HSE run on Ta2MoCrN4 (P-6m2, hexagonal), Cu_Cr defect, 1 out of 4 finished: N(E) within ~0.4 eV of EF = 0.261 states/eV per atom, spin polarization ratio near the Fermi energy = 5.97 %, net magnetic moment of the simulation cell (spin only) = 7.52 μ_B, maximum site-projected spin moment = 2.488 μ_B
LDA run on Hf6RuAl2 (P-62m), neutral Ru-on-Hf antisite (13-fold site), 27-atom cell finished: N(E) within ~0.4 eV of EF = 0.919 states/eV per atom
GGA-PBEsol run on SrAuAl (Pnma) finished: N(E) within ~0.4 eV of EF = 0.486 states/eV per atom
HSE run on Ti3Bi (C2, monoclinic) finished: N(E) within ~0.4 eV of EF = 0.615 states/eV per atom
TASK run on Hf2NiAl3 (P6_3/mmc, hexagonal), Zr_Hf defect, 1 out of 12 finished: N(E) within ~0.4 eV of EF = 0.699 states/eV per atom
r2SCAN+rVV10 run on L12 Ni3Ge (Pm-3m, cubic), Mn_Ge defect, 1 out of 8 finished: N(E) within ~0.4 eV of EF = 0.593 states/eV per atom, spin polarization ratio near the Fermi energy = -25.17 %, net magnetic moment of the simulation cell (spin only) = 8.527 μ_B, maximum site-projected spin moment = 3.754 μ_B
HISS run on Mg5Y6Bi (Immm, orthorhombic), Bi_Mg^0 defect (site 1 of 3), periodic cell with 24 atoms finished: N(E) within ~0.4 eV of EF = 0.527 states/eV per atom
HSE run on Ni2Ag2Cu2Al9 (P3m1, trigonal) finished: N(E) within ~0.4 eV of EF = 0.191 states/eV per atom
GGA-PBEsol run on GdNiAl4Ge2 (R-3m, rhombohedral), Si_Ge defect, 1 out of 8 finished: N(E) within ~0.4 eV of EF = 0.283 states/eV per atom, net magnetic moment of the simulation cell (spin only) = 27.77 μ_B, maximum site-projected spin moment = 6.959 μ_B
GGA-PBEsol run on NbRu4CuAl4 (Amm2), neutral Al vacancy (next to 2 Cu and 6 Ru), 40-atom cell finished: N(E) within ~0.4 eV of EF = 0.350 states/eV per atom
LDA run on Ca2IrAgC (P4/mmm, tetragonal), V_Ir^0 defect, periodic cell with 30 atoms finished: N(E) within ~0.4 eV of EF = 0.395 states/eV per atom
SOGGA run on In4N2PSb (P1, triclinic) finished: N(E) within ~0.4 eV of EF = 0.214 states/eV per atom
r²SCAN run on Sc5SiTe5 (P-1, triclinic), Sc_Te^0 defect (site 1 of 3), periodic cell with 33 atoms finished: N(E) within ~0.4 eV of EF = 0.469 states/eV per atom
LDA run on CaCuSn (Pnma, orthorhombic), Pb_Sn defect, 1 out of 8 finished: N(E) within ~0.4 eV of EF = 0.437 states/eV per atom
GGA-PBEsol run on Sc2Pt2Ga (Immm, orthorhombic), Si_Ga defect, 1 out of 6 finished: N(E) within ~0.4 eV of EF = 0.674 states/eV per atom
SOGGA run on Co3ZnC (Pm-3m, cubic), Cd_Zn defect, 25% Cd doping finished: N(E) within ~0.4 eV of EF = 1.024 states/eV per atom, spin polarization ratio near the Fermi energy = -27.95 %, net magnetic moment of the simulation cell (spin only) = 4.126 μ_B, maximum site-projected spin moment = 0.373 μ_B
HISS run on CoTl2GeO6 (R3, rhombohedral), Pb_Ge defect, 1 out of 4 finished: N(E) within ~0.4 eV of EF = 0.000 states/eV per atom, net magnetic moment of the simulation cell (spin only) = 12 μ_B, maximum site-projected spin moment = 2.717 μ_B
HISS run on ordered PtGe0.5Sn0.5 (Pmmn, orthorhombic), Pt_Sn^0 defect, periodic cell with 32 atoms finished: N(E) within ~0.4 eV of EF = 0.317 states/eV per atom
GGA-PBEsol run on Nb2V3Fe (R-3m, rhombohedral), Mn_Fe defect, 1 out of 4 finished: N(E) within ~0.4 eV of EF = 0.968 states/eV per atom
AM05 run on ScPd14Au (P4/mmm, tetragonal), V_Pd^0 defect (site 3 of 5), periodic cell with 32 atoms finished: N(E) within ~0.4 eV of EF = 1.369 states/eV per atom
r2SCAN+D3(BJ) run on SrCa2Pd2 (P4/mbm) finished: N(E) within ~0.4 eV of EF = 0.405 states/eV per atom
vdW-DF-cx run on Ti6N (P-31m), O substituting for N, 1 in 4 finished: N(E) within ~0.4 eV of EF = 0.974 states/eV per atom
LDA run on C15 YbPt2, V_Pt^0 defect, periodic cell with 24 atoms (remark: doubtful) finished: N(E) within ~0.4 eV of EF = 4.209 states/eV per atom
HSE run on HfNb2TiO8 (C2, monoclinic), V_O^0 defect (next to 2 Nb and 1 Ti), periodic cell with 36 atoms finished: N(E) within ~0.4 eV of EF = 0.072 states/eV per atom, spin polarization ratio near the Fermi energy = 48.58 %, maximum site-projected spin moment = 0.694 μ_B